detailed balance with unit sticking on RPBE//rev-vdW-DF2 gives Al(CH3)2Cl at Al-terminated ZrAl3(110) (D0₂₃ phase) (remark: the same calculation in rev-vdW-DF2 missed its lab check on binding energies; some starts fell apart, so it may be short-lived) a desorption rate constant at 200 °C, log10(k/s⁻¹) of 12.1, a desorption rate constant at 300 °C, log10(k/s⁻¹) of 13.1 and a desorption rate constant at 400 °C, log10(k/s⁻¹) of 13.7.
detailed balance with unit sticking on r2SCAN+rVV10//rev-vdW-DF2 predicts that CH3C(O)CHCCH2 adsorbed on the Al/Cu-terminated (001) surface of η2-CuAl, indexed with b < c < a (remark: the same calculation in rev-vdW-DF2 missed its lab check on binding energies) has a desorption rate constant at 200 °C, log10(k/s⁻¹) of -16.7, a desorption rate constant at 300 °C, log10(k/s⁻¹) of -10.4 and a desorption rate constant at 400 °C, log10(k/s⁻¹) of -6.1.
detailed balance with unit sticking on r2SCAN+rVV10//rev-vdW-DF2 gives Al(C2H5)3 adsorbed on Al/Ru-terminated RuAl(110) (remark: the same calculation in rev-vdW-DF2 missed its lab check on binding energies; the slab's lower magnetic state isn't used) a desorption rate constant at 200 °C, log10(k/s⁻¹) of -9.7, a desorption rate constant at 300 °C, log10(k/s⁻¹) of -4.6 and a desorption rate constant at 400 °C, log10(k/s⁻¹) of -1.0.
detailed balance with unit sticking on rev-vdW-DF2 gives CH3CHO adsorbed on Al-terminated NiAl(100) (remark: this method missed its lab check on binding energies) a desorption rate constant at 200 °C, log10(k/s⁻¹) of -7.5, a desorption rate constant at 300 °C, log10(k/s⁻¹) of -3.1 and a desorption rate constant at 400 °C, log10(k/s⁻¹) of 0.0.